4H-SiC [P63mc], O on C's site next to a vacancy of C, on the hexagonal site of C and the quasi-cubic site of C, net spin 1 μB at charge +1 and 0 μB at charge 0
functional: DD-r2SCAN
remark: such barriers missed their lab check, and real ones can be far lower
electron capture barrier E_b (classical, CCD, initial charge state q = +1): 0.64 eV
Marcus barrier height for electron trapping at the defect with charge +1: 0.59 eV
E_b (Marcus), hole capture, q = 0: 0.82 eV

bare Co(0001), N atom (bonded to 3 Co of the surface) of adsorbed atomic N, coverage 1.19 per nm²
functional: RPBE ΔSCF on r2SCAN+rVV10 geometries
N 1s core-level binding energy relative to E_F (calibrated against one experimental peak): 396.51 eV

β-Si₃N₄, C-on-Si substitution, net magnetization 0 μB (q = -2), 1 μB (q = -3)
functional: hybrid DFT (HSE06)
remark: one charge is never the lowest (negative U); other motions may carry the capture; one vibration describes it poorly; from an extrapolated curve; such barriers missed their lab check, and real ones can be far lower
E_b (Marcus), hole capture, q = -3: 1.04 eV

polar Pca2₁ phase of ZrO₂ with 12.5 cat.% Sc and compensating vacancies on 3.12% of O sites, Zr₂₈Sc₄O₆₂ SQS (one configuration), (001) film strained biaxially by 0%, collective polarization reversal, anions crossing the cation planes, Pbcm-mediated
functional: r2SCAN+rVV10
remark: this method missed its lab check; real films switch at far lower fields
forward intrinsic coercive field (maximum-slope estimate from the switching path): 17.6 MV/cm
intrinsic switching field from the maximum slope of the energy path, backward: 17.4 MV/cm

cubic Y₂O₃, Ca-on-Y substitution, at the Y site with 6 O neighbors (average distance 2.28 Å), spin moment 2 μB in the +1 charge state and 1 μB in the 0 charge state
functional: HISS
remark: the same atoms are lower as another defect; the host also self-traps holes; from an extrapolated curve; such barriers missed their lab check, and real ones can be far lower
classical hole-capture energy barrier from the crossing of the configuration-coordinate curves, initial charge 0: 0.04 eV
E_b (Marcus), hole capture, q = 0: 0.04 eV

a free-standing (110) film of 8 cation layers cut from polar orthorhombic (Pca21) HfO2, polar axis c, with 1 × (O added as a peroxide) on each face per 36 Å² cell
functional: r2SCAN+rVV10
remark: not checked against measurements
mean Bader charge of the cations in cation layer 1, counted inward from the surface and averaged over the two faces: 2.62 e
mean Bader charge of the cations in cation layer 2, counted inward from the surface and averaged over the two faces: 2.65 e
mean Bader charge of the cations in cation layer 3, counted inward from the surface and averaged over the two faces: 2.66 e
mean Bader charge of the cations in cation layer 4, counted inward from the surface and averaged over the two faces: 2.66 e

beta-Ga₂O₃ [C2/m], C–Si defect pair (C(O)–Si(Ga)), charge 0, at a 3-fold site of O and a 4-fold site of Ga, C1 symmetry, local vibrational mode: the 3rd highest of 4
functional: RPBE at r2SCAN's lattice
remark: its lab check passed, but had no case like this; may lie within the host's longitudinal optical band
mode frequency (harmonic): 829 cm^-1

bixbyite In₂O₃ [Ia3̄], Ag-on-In substitution, on In bonded to 6 O at 2.19 Å on average, magnetization 1 μB per cell at charge +1 and 0 μB per cell at charge 0, not the lowest-energy form at charge +1
functional: HISS
remark: such values missed their lab check
free-to-bound emission linewidth at 0 K (electron capture in charge state +1): 0.48 eV

reaction WH2Cp2* → WHCp2* + H* on W(110)
functional: rev-vdW-DF2
remark: it probably has a faster way to split
magnitude of the imaginary vibrational wavenumber at the saddle point, slab kept rigid: 476 cm^-1
q_ads(TS), net Bader charge: -1.54 e
ZPVE correction to the forward barrier height: -0.09 eV

reaction [TiO(H₂O)₅]²⁺ + C₂H₄O₃ ⇌ [Ti(C₂H₃O₃)(OH)(H₂O)₄]²⁺ + H₂O in aqueous solution, ligand, in any protonation state: glycolate
functional: LC-ωPBE-D3(BJ)/SMD//B3LYP-D4 with no outer waters
remark: not checked against measurements, and ωB97M-V/SMD's mean absolute error on binding constants is 9.3 log units
log10(K_eq) at T = 25 °C: -2.0

m-ZrO₂, Nb-on-Zr substitution, net magnetization 0 μB (q = +1), 1 μB (q = 0)
functional: DD-r2SCAN
remark: such values missed their lab check
Franck–Condon shift d_FC in charge state +1, from the geometry of charge state 0: 0.93 eV
Huang–Rhys factor in charge state +1, starting from the geometry of charge state 0: 14
1D effective phonon energy ħΩ, charge +1, +1/0 CCD: 61 meV
Franck–Condon shift d_FC in charge state 0, from the geometry of charge state +1: 0.94 eV
Huang–Rhys factor in charge state 0, starting from the geometry of charge state +1: 14
1D effective phonon energy ħΩ, charge 0, +1/0 CCD: 59 meV

a-CaMgSi₂O₆, reaction Ca-O + H2 → Ca-H + H-O of one molecule with one Ca-O bond, typical site, 2.36 Å Ca–O bond between the attacked Ca (bonded to 6 O) and the leaving O (bonded to 1 Si, 1 Mg and 1 Ca, at 104° and 129° to the bond)
functional: PBE0-D3(BJ) on r2SCAN+rVV10 geometries
remark: a learned potential made the glass
calculated E_g(Γ) before the molecule arrives: 6.39 eV
calculated Γ-point band gap of the supercell in the pre-reaction complex: 6.47 eV